Calculations on a single N-for-Ni substitution 0.1 Å under the mixed Ni–Si termination of NiSi(010) (axes b < a < c, N relaxes off the site) with r2SCAN+rVV10 on rescaled rev-vdW-DF2 geometries (remark: the same calculation in rev-vdW-DF2 missed its lab check on pure metals) yield an energy to replace one nickel atom with nitrogen, referred to gaseous NH3 less 3/2 H2 and to ferromagnetic solid nickel of 1.01 eV and an energy change on moving the impurity to this site from an equivalent site 5.0 Å below the surface of -1.92 eV.
Calculations on H_{i} in copper (Fm-3m) with DFT-r2SCAN yield an Ω_rel (supercell size: 216 sites) of 2.8 Å^3, a nearest defect atom–Cu distance of 1.83 Å and a Bader charge of the H defect atom of -0.28 e.
Calculations on Zr-substituted polar orthorhombic HfO2 (25% of cation sites) with plane-by-plane dopant filling of adjacent cation planes normal to the Pca2_1 c axis (stress-free, Hf24Zr8O64 cell) with r2SCAN+rVV10 yield an effective coordination of Zr atoms of 6.8, a d_mean(Zr), bond length of 2.145 Å, an effective coordination of Hf atoms of 6.8, a d_mean(Hf), bond length of 2.133 Å, an effective coordination of O atoms of 3.4 and a d_mean(O), bond length of 2.134 Å.
Calculations on Ir4Si5 (P2_1/m) with r2SCAN+rVV10//rev-vdW-DF2 yield a ΔHf of -0.7 eV atom⁻¹.
With optB86b-vdW on r2SCAN geometries, we obtain for Al_{C} in molybdenum monocarbide (P-6m2) (rich limits set by the pure elements or spontaneous vacancies, ignoring other compounds) (remark: not checked against measurements) an E_sol(Al), Mo-rich, μ_Al = E_bulk(Al) of 4.83 eV and an E_sol(Al), C-rich, μ_Al = E_bulk(Al) of 5.28 eV.
With DFT-r2SCAN, we obtain for a free-standing 0.72 nm thick (100) film of NiAl (Pm-3m) (5 atomic layers, both faces Al-terminated, with 6.1 F atoms/nm² adsorbed in an ordered layer on the top face, 300 K, current along [010]) (remark: not checked against measurements; for the clean film: a slightly lower magnetic state may exist) a ballistic conductance relative to the clean film along the same crystal direction of 0.632.
With HSE06 ΔSCF, we obtain for an O atom (bonded to 2 Si at 1.63 Å with an angle of 130°; 0.1 Å into the amorphous HfO2 from the interface) in a stack of all-amorphous HfO2-on-SiO2 stack (remark: atoms' shifts narrowly missed their lab check; one small model of the interface) an O 1s BE shift (reference: mean peak position inside the amorphous HfO2 film) of 1.44 eV.
With CCSD(T)//ωB97X-D3(BJ), we obtain for gaseous Si(CF3) (name: (trifluoromethyl)silicon) an adiabatic electron affinity (AEA) of 1.89 eV.